DFT results

According to r²SCAN, Sc2IF5 in P4/mbm has a r2SCAN electronic dielectric constant of 2.54.
According to r²SCAN, Au$_2$Ba$_2$Si in Cmcm has an average volume per atom of 29.9 Å3/atom.
At the r²SCAN level, O$_6$Sn$_3$W in C2/c shows a magnetic moment per atom of 0.00 μB/atom.
At the r2SCAN+rVV10 level, Al$_2$Na$_2$SSe$_5$Si$_2$Te$_2$ in P1 shows a crystallographic density D$_x$ of 3.60 g cm⁻³, an energy above the convex hull of competing phases of 20 meV atom⁻¹ and a cohesive energy per atom of 3.77 eV per atom.
At the r²SCAN level, MoPt2 in P2/m shows a crystallographic density D$_x$ of 17.69 g cm⁻³, an energy above the convex hull of competing phases of 123 meV atom⁻¹, a cohesive energy per atom of 5.93 eV per atom and an electronic density of states at the Fermi level N(E$_F$) of 0.84 per eV per atom.
According to r²SCAN, tetragonal perovskite O$_3$SnTi in P4mm has a crystallographic density D$_x$ of 5.37 g cm⁻³, an energy above the convex hull of competing phases of 94 meV atom⁻¹ and a cohesive energy per atom of 5.76 eV per atom.
At the r²SCAN level, FeHf2N4 in P63/mmc (no spin) shows a formation enthalpy of -1.04 eV per atom.
At the GW (G0W0@r2SCAN) level, BaO$_4$Sr in C2/m (start: r²SCAN) shows a calculated bandgap energy of 5.78 eV.
At the HSE06 level, AlCa$_8$Ga$_{15}$O$_{32}$ in Pm shows a calculated bandgap energy of 5.19 eV.
At the r²SCAN level, the neutral point defect V$_{\mathrm{O}}$ in Nb$_{38}$O$_{40}$Ta in P1 shows a net magnetic moment of the vacancy supercell relative to the pristine supercell of 0.00 μB.
According to r²SCAN, ScHf2Ti6N9 in R-3m has a B$_0$ of 280 GPa.
When CaSi (Cmcm) is measured, the density is 2.39 g/cm³ (orthorhombic, 298 K). At the r²SCAN level, CrB-type CaSi shows a crystallographic density D$_x$ of 2.39 g cm⁻³, an energy above the convex hull of competing phases of -62 meV atom⁻¹, a cohesive energy per atom of 3.98 eV per atom and an electronic density of states at the Fermi level N(E$_F$) of 0.37 per eV per atom.